Relaxed structures from a DFT study of C on Si's site near the interface of nitrided SiO2 on the polar faces of 4H-SiC

They can include metastable forms and reference structures, such as a clean host or a free molecule. Learned potentials proposed many of the starting structures, and made any amorphous part.

A periodic cell (C84H3N13O62Si121, charge +1, net moment 1 μB), relaxed in r2SCAN:
283
Lattice="11.0972 0 0 -0.4268 11.089 0 -0.4669 -0.38 26.8402" pbc="T T T"
C 7.891 0.749 0.526
C 1.972 2.008 0.704
C 6.324 6.577 0.742
C 3.11 7.336 0.719
C 10.079 2.921 0.774
C 1.225 4.938 0.811
N 10.302 10.919 0.825
N 4.961 1.392 0.915
N 8.578 9.038 0.875
N 5.401 9.594 0.854
N 7.043 3.619 0.959
N 4.17 4.303 0.964
N 9.166 5.758 0.98
C 9.842 9.614 1.014
N 2.429 10.27 0.968
Si -0.19 6.132 1.179
Si 7.086 10.1 1.239
Si 9.596 1.179 1.286
Si 6.62 1.929 1.34
Si 4.966 7.894 1.283
Si 1.551 0.294 1.381
Si 3.721 2.596 1.355
Si 0.732 3.267 1.414
Si 8.716 4.103 1.42
Si 5.817 4.801 1.436
Si 2.897 5.509 1.42
Si 8.092 7.076 1.405
Si 4.132 10.78 1.364
Si 1.873 8.688 1.535
C -0.23 8.913 1.793
C -0.078 6.292 3.142
C 9.691 1.117 3.18
C 6.71 1.859 3.228
C 3.712 2.595 3.247
C 5.021 7.777 3.194
C 10.321 9.161 3.219
C 7.168 10.017 3.151
C 4.162 10.734 3.249
C 1.568 0.362 3.259
C 0.747 3.311 3.273
C 8.832 4.074 3.278
C 5.862 4.836 3.294
C 2.888 5.56 3.282
C 8.029 7.08 3.255
C 2.076 8.514 3.35
Si 6.728 8.294 3.847
Si 8.9 10.454 3.793
Si 6.301 0.143 3.872
Si 3.302 0.875 3.89
Si 0.301 1.599 3.886
Si 8.41 2.343 3.884
Si 5.431 3.093 3.896
Si 2.455 3.827 3.905
Si 10.565 4.564 3.854
Si 7.572 5.326 3.905
Si 4.591 6.066 3.902
Si 1.609 6.78 3.892
Si 9.759 7.486 3.885
Si 3.774 9.008 3.91
Si 0.821 9.743 3.993
C 8.88 10.455 5.709
C 6.306 0.131 5.768
C 3.31 0.869 5.782
C 0.317 1.601 5.77
C 8.433 2.34 5.768
C 5.449 3.09 5.779
C 2.463 3.829 5.784
C 10.57 4.578 5.751
C 7.576 5.323 5.781
C 4.595 6.062 5.785
C 1.6 6.783 5.785
C 9.725 7.52 5.768
C 6.724 8.274 5.752
C 3.754 9.003 5.799
C 0.768 9.742 5.838
Si 1.607 0.381 6.425
Si 9.711 1.095 6.381
Si 6.727 1.855 6.411
Si 3.745 2.599 6.41
Si 0.75 3.337 6.393
Si 8.857 4.082 6.384
Si 5.869 4.822 6.415
Si 2.892 5.557 6.412
Si -0.102 6.293 6.409
Si 8.007 7.042 6.407
Si 5.027 7.776 6.426
Si 2.045 8.5 6.443
Si 10.147 9.243 6.415
Si 7.161 9.988 6.389
Si 4.17 10.729 6.422
C 1.606 0.368 8.291
C 9.708 1.093 8.258
C 6.726 1.857 8.296
C 3.751 2.601 8.285
C 0.752 3.336 8.273
C 8.85 4.084 8.258
C 5.869 4.818 8.3
C 2.898 5.558 8.289
C -0.112 6.301 8.281
C 8.005 7.039 8.298
C 5.019 7.77 8.311
C 2.032 8.501 8.329
C 10.138 9.25 8.302
C 7.153 9.988 8.284
C 4.163 10.727 8.311
Si -0.098 -0.112 8.937
Si 8.005 0.623 8.929
Si 5.017 1.365 8.942
Si 2.053 2.082 8.893
Si 10.112 2.831 8.858
Si 7.153 3.588 8.928
Si 4.165 4.324 8.948
Si 1.183 5.09 8.891
Si 9.289 5.798 8.929
Si 6.297 6.54 8.945
Si 8.432 8.765 8.94
Si 5.444 9.491 8.946
Si 3.313 7.271 8.965
Si 0.314 8.013 8.956
Si 2.453 10.232 8.962
C 10.103 2.83 10.707
C -0.093 -0.103 10.839
C 8.005 0.628 10.825
C 5.009 1.363 10.834
C 2.061 2.068 10.75
C 7.157 3.593 10.823
C 1.183 5.102 10.751
C 9.29 5.796 10.83
C 6.295 6.54 10.838
C 8.431 8.773 10.831
C 5.433 9.481 10.844
C 4.165 4.325 10.855
C 3.299 7.265 10.868
C 0.297 8.012 10.862
C 2.441 10.225 10.869
Si 0.748 3.331 11.158
Si 9.725 1.139 11.439
Si 6.717 1.869 11.444
Si 8.883 4.059 11.439
Si 8.008 7.042 11.443
Si 1.606 0.391 11.508
Si 3.721 2.598 11.469
Si 5.884 4.817 11.482
Si 2.862 5.536 11.499
Si -0.104 6.271 11.496
Si 5.005 7.747 11.5
Si 2.002 8.49 11.498
Si 10.134 9.275 11.483
Si 7.137 9.995 11.46
Si 4.158 10.722 11.469
C 0.747 3.325 12.882
C 9.739 1.167 13.337
C 6.699 1.88 13.313
C 8.013 7.053 13.306
C 7.124 10.006 13.346
C 3.703 2.606 13.376
C 8.916 4.046 13.358
C 5.919 4.827 13.396
C 2.839 5.499 13.438
C 4.984 7.72 13.421
C 1.981 8.48 13.382
C 10.124 9.307 13.393
C 4.151 10.707 13.359
C 1.605 0.412 13.497
C -0.113 6.248 13.451
Si 0.371 1.834 13.906
Si 8.42 2.355 13.931
Si 2.227 3.731 13.899
Si -0.361 4.378 13.91
Si 7.677 5.325 13.932
Si 3.697 8.979 13.943
Si 6.268 0.157 13.956
Si 3.347 0.883 14.014
Si 5.437 3.124 13.999
Si 9.689 7.577 13.97
Si 6.714 8.26 13.98
Si 8.817 10.551 13.954
Si 4.568 5.96 14.064
Si 1.58 6.727 14.102
Si 0.729 9.739 14.081
C 0.747 3.294 15.204
O 7.966 5.443 15.548
H 6.727 8.254 15.46
O 3.647 0.965 15.64
O 8.401 2.191 15.571
O 3.495 8.939 15.567
O 8.563 10.741 15.589
N 6.31 0.41 15.7
O 4.572 5.682 15.705
N 9.511 7.767 15.682
N 5.386 3.102 15.761
N 0.74 9.427 15.83
N 1.642 6.794 15.886
Si 7.932 0.756 16.204
Si 5.064 1.463 16.307
H 0.731 3.268 16.293
Si 2.14 8.44 16.312
Si 8.998 6.309 16.448
Si 5.018 4.493 16.743
O 10.373 5.442 16.722
Si -0.621 8.775 16.709
Si 0.619 6.259 17.21
O 6.125 5.159 17.739
O 0.033 7.692 17.744
O 7.915 0.876 17.784
O 3.904 3.93 17.827
O 8.235 6.746 17.776
O 2.589 8.438 17.842
O 9.739 9.687 17.828
O 4.901 1.52 17.924
Si 6.876 6.344 18.54
O 1.147 5.667 18.654
O 5.961 7.678 18.677
O 0.287 0.634 18.826
Si 3.986 2.596 18.76
O 2.51 1.989 19.001
Si 9.997 10.467 19.214
Si 7.615 0.394 19.288
O 6.03 10.34 19.338
Si 2.471 8.856 19.383
O 2.083 10.424 19.42
Si 1.714 0.735 19.592
Si 5.54 8.83 19.736
O 9.002 -0.222 19.805
O 7.414 5.835 19.975
O 3.954 8.766 20.009
O 10.111 6.24 20.129
Si 0.654 6.398 20.061
O 1.435 7.841 20.124
O 7.398 1.744 20.152
O 4.617 2.844 20.222
O -0.404 9.784 20.551
Si 8.787 5.537 20.78
O 8.905 3.907 20.896
O 6.234 8.419 21.135
O 1.371 0.848 21.192
Si 7.901 2.714 21.359
O 1.098 5.701 21.47
Si 5.106 2.623 21.74
Si 0.165 10.644 21.824
O 6.529 3.378 21.938
O 5.402 1.067 22.121
O 7.531 10.438 22.153
O 8.591 6.141 22.268
O 8.638 1.833 22.513
Si 6.568 9.196 22.491
O 10.479 -0.006 22.783
O 3.961 3.112 22.765
O 1.21 9.861 22.794
Si 8.929 0.313 22.996
Si 1.275 5.813 23.063
O 5.245 9.782 23.213
Si 5.218 0.216 23.48
Si 7.734 6.638 23.523
O 2.382 6.921 23.463
O 7.313 8.184 23.47
O 1.803 4.382 23.575
O 6.395 5.733 23.698
O 3.654 0.232 23.804
O -0.034 6.208 23.935
Si 3.157 3.657 24.043
Si 1.998 10.344 24.126
O 8.561 -0.013 24.568
O 6.058 0.829 24.751
O 4.176 4.679 24.79
Si 5.278 5.856 24.846
O 4.562 7.313 24.814
Si 2.965 7.541 24.826
O 8.646 6.6 24.852
O 2.571 9.082 24.933
O 1.473 0.101 25.118
O 2.601 2.529 25.077
O -0.112 2.09 25.202
Si 10.071 5.963 25.185
O 8.182 2.335 25.336
O 9.861 4.37 25.358
Si 7.513 0.842 25.475
Si 1.382 1.622 25.66
Si 9.662 2.837 25.782
O 6.121 5.837 26.225
O 2.399 6.767 26.152
H 0.866 4.515 26.563
O -0.507 6.644 26.598

A periodic cell (C84H3N13O62Si121), relaxed in r2SCAN:
283
Lattice="11.0972 0 0 -0.4268 11.089 0 -0.4669 -0.38 26.8402" pbc="T T T"
C 7.992 0.641 0.564
C 2.026 2.074 0.727
C 3.109 7.351 0.714
C 10.11 2.855 0.802
C 1.148 5.021 0.837
C 6.227 6.481 0.768
N 5.007 1.383 0.94
N 8.346 8.627 0.909
N 5.406 9.558 0.884
N 7.041 3.562 0.974
N 4.138 4.292 0.975
N 9.09 5.677 0.955
N 2.496 10.342 0.989
N 10.65 10.919 1.06
Si 10.753 6.307 1.161
C 9.656 8.495 1.226
Si 4.943 7.861 1.302
Si 7.101 10 1.267
Si 1.631 0.387 1.432
Si 9.749 1.062 1.35
Si 6.67 1.878 1.368
Si 3.744 2.601 1.371
Si 0.739 3.323 1.424
Si 8.724 4.04 1.427
Si 5.784 4.749 1.436
Si 2.848 5.524 1.419
Si 7.968 6.931 1.422
Si 4.17 10.783 1.393
Si 1.896 8.763 1.47
C 10.623 9.523 1.602
C -0.112 6.344 3.147
C 9.698 1.133 3.24
C 4.994 7.776 3.212
C 10.231 9.327 3.193
C 7.169 10.004 3.18
C 1.627 0.413 3.311
C 6.729 1.846 3.258
C 3.728 2.603 3.27
C 0.747 3.341 3.289
C 8.83 4.07 3.293
C 5.854 4.825 3.302
C 2.871 5.577 3.285
C 7.984 7.039 3.276
C 2.033 8.545 3.311
C 4.178 10.742 3.279
Si 10.557 4.604 3.849
Si 9.728 7.563 3.809
Si 8.871 10.498 3.845
Si 6.311 0.135 3.892
Si 3.328 0.891 3.929
Si 0.318 1.623 3.908
Si 8.423 2.35 3.906
Si 5.44 3.09 3.907
Si 2.456 3.841 3.909
Si 7.564 5.316 3.922
Si 4.578 6.063 3.901
Si 1.578 6.808 3.866
Si 6.713 8.279 3.858
Si 3.747 9.02 3.905
Si 0.791 9.786 3.958
C 9.712 7.558 5.737
C 6.305 0.138 5.791
C 3.32 0.885 5.816
C 0.317 1.621 5.795
C 8.431 2.354 5.794
C 5.451 3.097 5.796
C 2.462 3.842 5.794
C 10.563 4.598 5.757
C 7.57 5.327 5.8
C 4.59 6.068 5.791
C 1.592 6.802 5.775
C 6.712 8.284 5.766
C 3.738 9.014 5.801
C 0.754 9.76 5.823
C 8.861 10.48 5.751
Si 1.605 0.394 6.425
Si 9.708 1.115 6.4
Si 6.728 1.865 6.423
Si 3.746 2.614 6.422
Si 0.745 3.359 6.396
Si 8.855 4.096 6.393
Si 5.866 4.831 6.421
Si 2.882 5.574 6.405
Si -0.117 6.323 6.385
Si 8.006 7.057 6.395
Si 5.015 7.785 6.424
Si 2.029 8.517 6.431
Si 10.137 9.261 6.411
Si 7.153 9.996 6.408
Si 4.168 10.737 6.432
C 1.603 0.379 8.298
C 9.705 1.108 8.278
C 6.722 1.868 8.312
C 3.749 2.616 8.299
C 0.748 3.352 8.283
C 8.848 4.097 8.271
C 5.864 4.829 8.311
C 2.891 5.573 8.29
C -0.12 6.32 8.273
C 8.003 7.052 8.299
C 5.013 7.782 8.316
C 2.025 8.516 8.328
C 10.135 9.264 8.307
C 7.146 9.998 8.304
C 4.16 10.735 8.325
Si -0.101 -0.1 8.94
Si 8.002 0.633 8.939
Si 5.013 1.376 8.948
Si 2.048 2.095 8.894
Si 10.109 2.846 8.866
Si 7.149 3.6 8.934
Si 1.175 5.107 8.886
Si 9.286 5.813 8.926
Si 6.294 6.553 8.943
Si 8.43 8.775 8.941
Si 4.159 4.339 8.95
Si 3.306 7.285 8.961
Si 0.308 8.027 8.952
Si 5.44 9.5 8.953
Si 2.448 10.243 8.963
C 10.101 2.842 10.718
C -0.095 -0.092 10.846
C 8.002 0.638 10.837
C 5.006 1.373 10.843
C 2.058 2.079 10.756
C 7.153 3.603 10.832
C 1.178 5.115 10.752
C 9.287 5.807 10.833
C 6.293 6.551 10.842
C 8.43 8.783 10.837
C 4.161 4.337 10.861
C 3.296 7.276 10.869
C 0.294 8.023 10.864
C 5.43 9.489 10.854
C 2.438 10.235 10.874
Si 0.745 3.343 11.159
Si 9.723 1.15 11.443
Si 6.715 1.879 11.448
Si 8.88 4.07 11.441
Si 8.006 7.052 11.443
Si 1.603 0.402 11.508
Si 3.718 2.608 11.47
Si 5.88 4.828 11.483
Si 2.858 5.548 11.496
Si -0.107 6.282 11.493
Si 5.002 7.756 11.501
Si 1.999 8.5 11.496
Si 10.133 9.285 11.483
Si 7.135 10.003 11.463
Si 4.155 10.731 11.472
C 0.746 3.335 12.884
C 9.739 1.176 13.344
C 6.698 1.888 13.319
C 8.011 7.061 13.309
C 3.7 2.615 13.38
C 8.914 4.055 13.364
C 5.916 4.835 13.401
C 2.837 5.508 13.437
C 4.982 7.726 13.426
C 1.98 8.489 13.384
C 10.125 9.316 13.396
C 7.124 10.013 13.351
C 4.15 10.715 13.363
C 1.604 0.421 13.502
C -0.116 6.258 13.451
Si 0.371 1.844 13.909
Si 8.419 2.363 13.937
Si 2.225 3.741 13.9
Si -0.362 4.388 13.911
Si 7.674 5.334 13.933
Si 3.696 8.986 13.943
Si 6.268 0.163 13.956
Si 3.346 0.891 14.017
Si 5.434 3.13 13.999
Si 9.688 7.586 13.967
Si 6.713 8.267 13.981
Si 8.818 10.559 13.956
Si 4.564 5.965 14.066
Si 1.578 6.736 14.096
Si 0.73 9.748 14.082
C 0.747 3.305 15.206
O 7.963 5.455 15.549
H 6.726 8.26 15.463
O 3.647 0.968 15.644
O 8.4 2.196 15.578
O 3.498 8.944 15.568
O 8.567 10.744 15.592
N 6.312 0.411 15.701
O 4.558 5.677 15.708
N 9.515 7.778 15.68
N 5.384 3.101 15.762
N 0.747 9.432 15.832
N 1.641 6.798 15.879
Si 7.934 0.758 16.207
Si 5.066 1.462 16.306
H 0.731 3.279 16.295
Si 2.144 8.441 16.308
Si 8.997 6.322 16.443
Si 5.016 4.489 16.742
O 10.369 5.447 16.714
Si -0.614 8.779 16.709
Si 0.62 6.26 17.198
O 6.137 5.156 17.717
O 0.036 7.69 17.74
O 7.922 0.868 17.787
O 3.922 3.924 17.846
O 8.235 6.765 17.769
O 2.597 8.423 17.838
O 9.756 9.691 17.831
O 4.914 1.512 17.924
Si 6.881 6.336 18.528
O 1.155 5.657 18.632
O 5.954 7.66 18.675
O 0.291 0.641 18.835
Si 4.003 2.582 18.77
O 2.522 1.98 18.991
Si 10.011 10.465 19.223
Si 7.622 0.377 19.289
O 6.035 10.324 19.33
Si 2.473 8.844 19.378
O 2.084 10.413 19.4
Si 1.726 0.73 19.59
Si 5.542 8.816 19.735
O 9.008 -0.243 19.803
O 7.427 5.793 19.942
Si 0.665 6.376 20.047
O 3.955 8.76 20.007
O 10.122 6.212 20.12
O 1.435 7.827 20.113
O 7.405 1.721 20.156
O 4.633 2.797 20.235
O -0.381 9.787 20.556
Si 8.794 5.504 20.762
O 8.924 3.875 20.883
O 6.247 8.401 21.123
O 1.402 0.845 21.189
Si 7.916 2.69 21.363
O 1.135 5.66 21.43
Si 5.13 2.603 21.759
Si 0.191 10.647 21.832
O 6.548 3.374 21.926
O 7.56 10.403 22.149
O 5.451 1.062 22.171
O 8.558 6.114 22.232
O 8.636 1.804 22.52
Si 6.584 9.169 22.487
O 10.498 0.004 22.772
O 3.981 3.102 22.766
O 1.233 9.872 22.804
Si 8.944 0.285 23.004
Si 1.264 5.766 23.034
O 5.259 9.757 23.196
Si 5.255 0.186 23.517
O 1.813 4.346 23.542
Si 7.709 6.59 23.502
O 2.326 6.906 23.462
O 7.313 8.144 23.458
O 6.366 5.697 23.679
O 3.688 0.209 23.823
O -0.093 6.109 23.838
Si 3.163 3.637 24.042
Si 2.018 10.34 24.151
O 8.596 -0.08 24.565
O 4.548 7.298 24.736
O 6.102 0.742 24.803
O 4.162 4.667 24.794
Si 5.264 5.845 24.842
O 8.62 6.513 24.813
Si 2.954 7.517 24.811
O 2.569 9.058 24.937
O 1.509 0.096 25.146
O 2.622 2.506 25.064
Si 10.053 5.885 25.129
O -0.083 2.056 25.221
O 9.843 4.299 25.335
O 8.212 2.248 25.366
Si 7.569 0.75 25.524
Si 1.412 1.616 25.696
Si 9.683 2.78 25.817
O 2.433 6.739 26.146
O 6.089 5.857 26.225
O -0.507 6.619 26.48
H 0.808 4.575 26.591

A periodic cell (C84H3N13O62Si121, charge -1, net moment 1 μB), relaxed in r2SCAN:
283
Lattice="11.0972 0 0 -0.4268 11.089 0 -0.4669 -0.38 26.8402" pbc="T T T"
C 7.987 0.638 0.59
C 2.028 2.059 0.737
C 3.231 7.322 0.738
C 10.127 2.881 0.81
C 1.225 5.052 0.835
C 6.259 6.47 0.759
N 8.118 8.681 0.811
N 5.359 9.586 0.903
N 5.028 1.403 0.955
N 7.097 3.605 0.981
N 4.176 4.282 0.985
N 9.196 5.83 0.961
N 2.517 10.324 1.001
Si -0.168 6.443 1.056
N 10.625 10.849 1.139
C 0.206 8.455 1.206
Si 7.987 7.098 1.349
Si 5.013 7.869 1.293
Si 7.106 9.923 1.253
Si 1.653 0.354 1.44
Si 9.719 1.072 1.383
Si 6.707 1.907 1.369
Si 3.766 2.601 1.382
Si 0.755 3.354 1.423
Si 8.784 4.167 1.414
Si 5.827 4.767 1.436
Si 2.92 5.524 1.433
Si 2.053 8.671 1.432
Si 4.184 10.795 1.409
C 10.537 9.531 1.738
C -0.095 6.35 3.196
C 5.014 7.797 3.219
C 10.148 9.348 3.182
C 7.142 10.046 3.216
C 1.625 0.424 3.316
C 9.691 1.165 3.262
C 6.734 1.881 3.266
C 3.731 2.618 3.282
C 0.756 3.362 3.293
C 8.848 4.118 3.29
C 5.869 4.849 3.31
C 2.892 5.59 3.301
C 7.995 7.076 3.265
C 2.057 8.554 3.311
C 4.176 10.772 3.301
Si 9.723 7.559 3.817
Si 6.311 0.165 3.903
Si 3.33 0.908 3.936
Si 0.317 1.646 3.907
Si 8.424 2.399 3.901
Si 5.448 3.118 3.908
Si 2.464 3.86 3.913
Si 10.569 4.64 3.858
Si 7.58 5.363 3.906
Si 4.597 6.088 3.905
Si 1.585 6.819 3.877
Si 6.732 8.315 3.857
Si 3.764 9.04 3.912
Si 0.79 9.793 3.94
Si 8.826 10.533 3.864
C 6.3 0.169 5.81
C 3.316 0.905 5.826
C 0.317 1.642 5.798
C 8.431 2.385 5.798
C 5.451 3.121 5.803
C 2.464 3.862 5.804
C 10.567 4.614 5.774
C 7.575 5.353 5.801
C 4.596 6.09 5.801
C 1.603 6.822 5.791
C 9.712 7.581 5.75
C 6.714 8.307 5.781
C 3.744 9.037 5.814
C 0.747 9.773 5.813
C 8.855 10.508 5.771
Si 1.601 0.411 6.419
Si 9.705 1.141 6.4
Si 6.728 1.891 6.426
Si 3.747 2.635 6.423
Si 0.746 3.378 6.399
Si 8.857 4.122 6.394
Si 5.873 4.854 6.418
Si 2.889 5.595 6.408
Si -0.113 6.343 6.384
Si 8.005 7.081 6.396
Si 5.021 7.807 6.427
Si 2.033 8.535 6.428
Si 10.13 9.282 6.411
Si 7.146 10.021 6.413
Si 4.169 10.761 6.437
C 1.6 0.396 8.298
C 9.704 1.132 8.285
C 6.723 1.891 8.321
C 3.749 2.635 8.305
C 0.749 3.369 8.291
C 8.847 4.119 8.279
C 5.866 4.849 8.316
C 2.893 5.591 8.298
C -0.119 6.34 8.279
C 8.003 7.072 8.307
C 5.012 7.802 8.325
C 2.023 8.538 8.332
C 10.134 9.286 8.312
C 7.144 10.019 8.315
C 4.158 10.756 8.334
Si -0.103 -0.079 8.938
Si 8.001 0.655 8.94
Si 5.014 1.396 8.95
Si 2.048 2.112 8.893
Si 10.108 2.868 8.868
Si 7.15 3.622 8.937
Si 4.161 4.358 8.95
Si 1.176 5.126 8.885
Si 9.286 5.833 8.927
Si 6.294 6.572 8.944
Si 0.307 8.047 8.95
Si 8.428 8.796 8.941
Si 3.306 7.305 8.96
Si 5.438 9.519 8.956
Si 2.446 10.262 8.962
C 10.099 2.86 10.723
C -0.098 -0.073 10.849
C 8.001 0.656 10.843
C 5.006 1.391 10.848
C 2.056 2.095 10.758
C 7.152 3.622 10.839
C 1.177 5.132 10.754
C 9.286 5.825 10.838
C 6.291 6.568 10.847
C 8.428 8.801 10.841
C 4.16 4.354 10.865
C 3.293 7.295 10.873
C 0.293 8.042 10.866
C 5.428 9.507 10.861
C 2.436 10.254 10.877
Si 0.744 3.361 11.158
Si 9.721 1.168 11.444
Si 6.714 1.897 11.45
Si 8.879 4.088 11.443
Si 8.004 7.07 11.441
Si 1.601 0.419 11.507
Si 3.716 2.625 11.469
Si 5.878 4.845 11.484
Si 2.856 5.565 11.492
Si -0.108 6.3 11.489
Si 5 7.773 11.501
Si 1.997 8.519 11.494
Si 10.131 9.304 11.481
Si 7.134 10.021 11.463
Si 4.153 10.749 11.471
C 0.744 3.35 12.885
C 9.736 1.192 13.349
C 6.696 1.902 13.323
C 8.008 7.077 13.309
C 3.697 2.63 13.381
C 8.911 4.069 13.369
C 5.912 4.848 13.406
C 2.832 5.524 13.432
C -0.118 6.274 13.449
C 4.979 7.74 13.431
C 1.978 8.507 13.383
C 10.123 9.333 13.395
C 7.123 10.027 13.353
C 4.147 10.731 13.364
C 1.601 0.437 13.504
Si 0.369 1.861 13.909
Si 8.416 2.377 13.943
Si 2.223 3.757 13.898
Si -0.364 4.405 13.91
Si 7.67 5.35 13.93
Si 3.695 9.002 13.942
Si 6.266 0.177 13.955
Si 3.342 0.905 14.015
Si 5.43 3.141 13.998
Si 9.687 7.603 13.96
Si 6.711 8.281 13.982
Si 8.816 10.573 13.956
Si 4.556 5.977 14.065
Si 1.576 6.754 14.086
Si 0.727 9.765 14.08
C 0.747 3.322 15.207
O 7.956 5.473 15.546
H 6.727 8.274 15.464
O 3.639 0.975 15.644
O 8.393 2.204 15.586
O 3.496 8.961 15.569
O 8.565 10.755 15.594
N 6.308 0.417 15.702
O 4.53 5.674 15.706
N 9.513 7.796 15.673
N 5.374 3.102 15.76
N 0.743 9.449 15.832
N 1.64 6.816 15.867
Si 7.929 0.763 16.211
Si 5.06 1.465 16.305
H 0.733 3.297 16.296
Si 2.14 8.457 16.304
Si 8.993 6.341 16.432
Si 5 4.486 16.736
O 10.362 5.461 16.695
Si -0.616 8.791 16.705
Si 0.616 6.27 17.175
O 6.136 5.156 17.681
O 0.032 7.695 17.731
O 7.914 0.856 17.792
O 8.228 6.793 17.752
O 2.59 8.44 17.834
O 9.754 9.696 17.832
O 4.91 1.507 17.922
O 3.923 3.919 17.856
Si 6.885 6.32 18.505
O 1.163 5.649 18.591
O 5.951 7.634 18.681
O 0.299 0.632 18.839
Si 4.007 2.575 18.78
O 2.526 1.972 19.01
Si 10.015 10.46 19.228
Si 7.621 0.361 19.296
O 6.041 10.3 19.333
Si 2.47 8.836 19.382
O 2.091 10.408 19.427
Si 1.726 0.723 19.61
Si 5.544 8.792 19.742
O 9.012 -0.248 19.807
O 7.452 5.704 19.873
Si 0.688 6.34 20.024
O 3.954 8.739 20.002
O 10.146 6.16 20.127
O 1.429 7.809 20.095
O 7.404 1.705 20.161
O 4.648 2.781 20.239
O -0.378 9.776 20.555
Si 8.796 5.465 20.746
O 8.937 3.84 20.916
O 6.246 8.366 21.123
O 1.384 0.838 21.203
Si 7.919 2.657 21.385
O 1.229 5.597 21.357
Si 5.134 2.576 21.769
Si 0.183 10.629 21.845
O 6.552 3.347 21.937
O 5.458 1.036 22.176
O 8.465 6.142 22.156
O 7.562 10.349 22.155
O 8.624 1.753 22.531
Si 6.569 9.129 22.499
O 10.487 -0.033 22.783
O 3.973 3.061 22.762
O 1.233 9.855 22.802
Si 8.929 0.235 23.028
Si 1.229 5.687 22.973
O 5.234 9.729 23.17
Si 5.249 0.155 23.524
O 1.794 4.282 23.504
Si 7.634 6.533 23.466
O 2.201 6.862 23.497
O 7.26 8.094 23.482
O 6.295 5.635 23.627
O -0.223 5.942 23.606
O 3.679 0.187 23.813
Si 3.14 3.591 24.035
Si 2.021 10.306 24.157
O 8.577 -0.142 24.576
O 4.509 7.246 24.629
O 8.558 6.363 24.743
O 6.096 0.685 24.813
O 4.122 4.623 24.79
Si 5.226 5.804 24.822
Si 2.926 7.468 24.802
O 2.575 9.018 24.919
Si 10.009 5.751 24.974
O 2.595 2.462 25.052
O 1.524 0.043 25.173
O -0.104 1.943 25.241
O 9.832 4.173 25.218
O 8.204 2.177 25.374
Si 7.558 0.686 25.558
Si 1.406 1.567 25.712
Si 9.673 2.708 25.814
O 6.047 5.832 26.196
O -0.438 6.47 26.234
O 2.485 6.712 26.165
H 0.891 4.599 26.59
